When cubic InSb in No. 216 (in tension along [110], other stresses relaxed) is calculated with r2SCAN, the E_strain at tensile strain ε = 1% is 0.6 meV atom⁻¹, the E_strain at tensile strain ε = 2.5% is 4.0 meV atom⁻¹, the E_strain at tensile strain ε = 5% is 15.2 meV atom⁻¹, the E_strain at tensile strain ε = 7.5% is 32.5 meV atom⁻¹, the E_strain at tensile strain ε = 10% is 54.9 meV atom⁻¹ and the E_strain at tensile strain ε = 12.5% is 81.2 meV atom⁻¹.
We ran r2SCAN on rhombohedral LiNbO3 in No. 161 (LiNbO3-type structure, in compression along [10-10], other stresses relaxed) and found that its stored elastic energy at 0.8% strain in compression is 0.4 meV atom⁻¹, its stored elastic energy at 2% strain in compression is 2.6 meV atom⁻¹, its stored elastic energy at 4% strain in compression is 10.6 meV atom⁻¹, its stored elastic energy at 6% strain in compression is 24.5 meV atom⁻¹, its stored elastic energy at 8% strain in compression is 45.0 meV atom⁻¹ and its stored elastic energy at 10% strain in compression is 72.4 meV atom⁻¹.
We ran r2SCAN on rhombohedral Al2O3 in No. 167 (corundum-type structure, in shear on (0001) along [1-100], other stresses relaxed) and found that its stored elastic energy under 19.2% shear deformation is 113.8 meV atom⁻¹ and its stored elastic energy under 21% shear deformation is 128.4 meV atom⁻¹.
When cubic InP in No. 216 (in shear on (111) along [-1-12], other stresses relaxed) is calculated with r2SCAN, the stored elastic energy under 1.4% shear deformation is 0.4 meV atom⁻¹, the stored elastic energy under 3.5% shear deformation is 2.7 meV atom⁻¹, the stored elastic energy under 7% shear deformation is 11.3 meV atom⁻¹, the stored elastic energy under 10.5% shear deformation is 26.1 meV atom⁻¹, the stored elastic energy under 14% shear deformation is 47.6 meV atom⁻¹ and the stored elastic energy under 17.5% shear deformation is 76.0 meV atom⁻¹.
When BAs in F-43m (in tension along [100], other stresses relaxed) is calculated with r2SCAN, the E_strain at tensile strain ε = 1% is 1.1 meV atom⁻¹, the E_strain at tensile strain ε = 2.5% is 7.0 meV atom⁻¹, the E_strain at tensile strain ε = 5% is 27.8 meV atom⁻¹, the E_strain at tensile strain ε = 7.5% is 61.9 meV atom⁻¹, the E_strain at tensile strain ε = 10% is 108.7 meV atom⁻¹ and the E_strain at tensile strain ε = 12.5% is 167.3 meV atom⁻¹.
When hexagonal TaN in No. 187 (WC-type structure, in biaxial tension in (0001), equal strains in the plane, free along its normal) is calculated with r2SCAN, the strain energy E_s at biaxial strain ε = 0.8% is 3.5 meV atom⁻¹, the strain energy E_s at biaxial strain ε = 2% is 21.5 meV atom⁻¹, the strain energy E_s at biaxial strain ε = 4% is 82.2 meV atom⁻¹, the strain energy E_s at biaxial strain ε = 6% is 176.7 meV atom⁻¹, the strain energy E_s at biaxial strain ε = 8% is 299.9 meV atom⁻¹ and the strain energy E_s at biaxial strain ε = 10% is 447.2 meV atom⁻¹.
We ran r2SCAN on cubic RuAl in No. 221 (in compression along [110], other stresses relaxed) (remark: run without spin, though a magnetic state lies lower at the highest stress; past the first instability in r2SCAN) and found that its stored elastic energy at 12% strain in compression is 204.5 meV atom⁻¹, its stored elastic energy at 14% strain in compression is 272.5 meV atom⁻¹, its stored elastic energy at 15% strain in compression is 307.7 meV atom⁻¹ and its stored elastic energy at 16% strain in compression is 342.4 meV atom⁻¹.
We ran r2SCAN on an ordered alloy with As on 1 of 8 Si sites in Si in Fd-3m (neutral Si7As cell of symmetry P-43m, in shear on (111) along [11-2], other stresses relaxed) and found that its stored elastic energy under 21% shear deformation is 56.6 meV atom⁻¹, its stored elastic energy under 24.5% shear deformation is 77.9 meV atom⁻¹, its stored elastic energy under 28% shear deformation is 103.7 meV atom⁻¹, its stored elastic energy under 31.5% shear deformation is 133.8 meV atom⁻¹, its stored elastic energy under 35% shear deformation is 167.4 meV atom⁻¹ and its stored elastic energy under 38.5% shear deformation is 202.8 meV atom⁻¹.
When cubic TiN in No. 225 (in uniaxial strain normal to (111), lateral lattice held) is calculated with r2SCAN (remark: past the first instability in r2SCAN), the E_strain at tensile strain ε = 33% is 1173.2 meV atom⁻¹, the E_strain at tensile strain ε = 36% is 1348.2 meV atom⁻¹, the E_strain at tensile strain ε = 39% is 1527.9 meV atom⁻¹, the E_strain at tensile strain ε = 42% is 1710.7 meV atom⁻¹, the E_strain at tensile strain ε = 45% is 1895.1 meV atom⁻¹ and the E_strain at tensile strain ε = 48% is 2079.5 meV atom⁻¹.
We ran r2SCAN on an ordered alloy with Cd on 1 of 8 Al sites in AlN in P63mc (wurtzite structure, neutral Al7CdN8 cell of symmetry P3m1, in shear on (10-10) along [-12-10], other stresses relaxed) and found that its stored elastic energy under 21% shear deformation is 126.8 meV atom⁻¹, its stored elastic energy under 24.5% shear deformation is 165.6 meV atom⁻¹, its stored elastic energy under 26.2% shear deformation is 185.0 meV atom⁻¹ and its stored elastic energy under 28% shear deformation is 203.8 meV atom⁻¹.
We ran r2SCAN on cubic W in No. 229 (in uniaxial strain normal to (111), lateral lattice held) and found that its E_strain at tensile strain ε = 36% is 1453.6 meV atom⁻¹ and its E_strain at tensile strain ε = 39% is 1611.0 meV atom⁻¹.
When hexagonal GaN in No. 186 (wurtzite structure, in shear on (11-22) along [11-2-3], other stresses relaxed) is calculated with r2SCAN, the stored elastic energy under 1.4% shear deformation is 0.9 meV atom⁻¹, the stored elastic energy under 3.5% shear deformation is 5.5 meV atom⁻¹, the stored elastic energy under 7% shear deformation is 22.3 meV atom⁻¹, the stored elastic energy under 10.5% shear deformation is 50.1 meV atom⁻¹, the stored elastic energy under 14% shear deformation is 87.8 meV atom⁻¹ and the stored elastic energy under 17.5% shear deformation is 134.1 meV atom⁻¹.
When BaTiO3 in P4mm (tetragonal perovskite structure, in tension along [110], other stresses relaxed) is calculated with r2SCAN (remark: in r2SCAN the structure is unstable, or nearly so, even before it's strained), the E_strain at tensile strain ε = 1% is 1.1 meV atom⁻¹, the E_strain at tensile strain ε = 2.5% is 6.7 meV atom⁻¹, the E_strain at tensile strain ε = 5% is 25.7 meV atom⁻¹, the E_strain at tensile strain ε = 7.5% is 55.7 meV atom⁻¹, the E_strain at tensile strain ε = 10% is 95.4 meV atom⁻¹ and the E_strain at tensile strain ε = 12.5% is 143.9 meV atom⁻¹.
We ran r2SCAN on HfO2 in P21/c (baddeleyite structure, axes a < b < c, β = 100°, in tension along [101], other stresses relaxed) and found that its E_strain at tensile strain ε = 6.2% is 27.2 meV atom⁻¹ and its E_strain at tensile strain ε = 7.5% is 34.5 meV atom⁻¹.
When cubic GaAs in No. 216 (in tension along [211], other stresses relaxed) is calculated with r2SCAN, the E_strain at tensile strain ε = 15% is 157.0 meV atom⁻¹, the E_strain at tensile strain ε = 17.5% is 201.7 meV atom⁻¹, the E_strain at tensile strain ε = 20% is 246.5 meV atom⁻¹ and the E_strain at tensile strain ε = 22.5% is 287.9 meV atom⁻¹.
We ran r2SCAN on Ga2O3 in C2/m (β-gallia-type structure, axes b < c < a, β = 104°, in compression along [100], other stresses relaxed) and found that its stored elastic energy at 0.8% strain in compression is 0.4 meV atom⁻¹, its stored elastic energy at 2% strain in compression is 2.1 meV atom⁻¹, its stored elastic energy at 4% strain in compression is 8.2 meV atom⁻¹, its stored elastic energy at 6% strain in compression is 17.6 meV atom⁻¹, its stored elastic energy at 8% strain in compression is 29.7 meV atom⁻¹ and its stored elastic energy at 8.8% strain in compression is 34.9 meV atom⁻¹.
We ran r2SCAN on cubic Ge in No. 227 (in tension along [211], other stresses relaxed) and found that its E_strain at tensile strain ε = 1% is 1.0 meV atom⁻¹, its E_strain at tensile strain ε = 2.5% is 6.0 meV atom⁻¹, its E_strain at tensile strain ε = 5% is 22.8 meV atom⁻¹, its E_strain at tensile strain ε = 7.5% is 49.0 meV atom⁻¹, its E_strain at tensile strain ε = 10% is 83.0 meV atom⁻¹ and its E_strain at tensile strain ε = 12.5% is 122.9 meV atom⁻¹.
When hexagonal Si3N4 in No. 176 (β-Si3N4-type structure, in tension along [0001], other stresses relaxed) is calculated with r2SCAN, the E_strain at tensile strain ε = 1% is 1.7 meV atom⁻¹, the E_strain at tensile strain ε = 2.5% is 10.3 meV atom⁻¹, the E_strain at tensile strain ε = 5% is 39.1 meV atom⁻¹, the E_strain at tensile strain ε = 7.5% is 83.6 meV atom⁻¹, the E_strain at tensile strain ε = 10% is 141.1 meV atom⁻¹ and the E_strain at tensile strain ε = 12.5% is 208.9 meV atom⁻¹.
We ran r2SCAN on cubic Pt in No. 225 (in shear on (111) along [-1-12], other stresses relaxed) (remark: a lower, probably false magnetic state was set aside; past the first instability in r2SCAN) and found that its stored elastic energy under 7% shear deformation is 11.1 meV atom⁻¹, its stored elastic energy under 10.5% shear deformation is 22.5 meV atom⁻¹, its stored elastic energy under 12.2% shear deformation is 28.8 meV atom⁻¹, its stored elastic energy under 14% shear deformation is 35.4 meV atom⁻¹, its stored elastic energy under 15.8% shear deformation is 42.1 meV atom⁻¹ and its stored elastic energy under 17.5% shear deformation is 48.5 meV atom⁻¹.
We ran r2SCAN on tetragonal MoSi2 in No. 139 (C11b structure, in shear on (013) along [100], other stresses relaxed) and found that its stored elastic energy under 20% shear deformation is 305.1 meV atom⁻¹, its stored elastic energy under 21% shear deformation is 328.9 meV atom⁻¹, its stored elastic energy under 21.9% shear deformation is 350.5 meV atom⁻¹, its stored elastic energy under 22.8% shear deformation is 370.2 meV atom⁻¹ and its stored elastic energy under 24.5% shear deformation is 403.2 meV atom⁻¹.
When NbN in Fm-3m (in tension along [111], other stresses relaxed) is calculated with r2SCAN (remark: in r2SCAN the structure is unstable, or nearly so, even before it's strained), the E_strain at tensile strain ε = 60% is 2126.9 meV atom⁻¹.
We ran r2SCAN on cubic C in No. 227 (in biaxial tension in (100), equal strains in the plane, free along its normal) and found that its strain energy E_s at biaxial strain ε = 12% is 479.8 meV atom⁻¹, its strain energy E_s at biaxial strain ε = 14% is 627.8 meV atom⁻¹, its strain energy E_s at biaxial strain ε = 16% is 788.2 meV atom⁻¹, its strain energy E_s at biaxial strain ε = 18% is 958.8 meV atom⁻¹, its strain energy E_s at biaxial strain ε = 20% is 1137.3 meV atom⁻¹ and its strain energy E_s at biaxial strain ε = 22% is 1321.9 meV atom⁻¹.
We ran r2SCAN on NiAl in Pm-3m (in hydrostatic tension) (remark: past the first instability in r2SCAN) and found that its strain energy at 10% mean linear strain is 424.1 meV atom⁻¹, its strain energy at 12% mean linear strain is 574.3 meV atom⁻¹, its strain energy at 14% mean linear strain is 736.3 meV atom⁻¹, its strain energy at 16% mean linear strain is 906.5 meV atom⁻¹, its strain energy at 18% mean linear strain is 1081.8 meV atom⁻¹ and its strain energy at 20% mean linear strain is 1259.8 meV atom⁻¹.
We ran r2SCAN on cubic BN in No. 216 (in shear on (111) along [1-10], other stresses relaxed) and found that its stored elastic energy under 1.4% shear deformation is 1.3 meV atom⁻¹, its stored elastic energy under 3.5% shear deformation is 8.1 meV atom⁻¹, its stored elastic energy under 7% shear deformation is 32.2 meV atom⁻¹, its stored elastic energy under 10.5% shear deformation is 71.8 meV atom⁻¹, its stored elastic energy under 14% shear deformation is 125.8 meV atom⁻¹ and its stored elastic energy under 17.5% shear deformation is 192.9 meV atom⁻¹.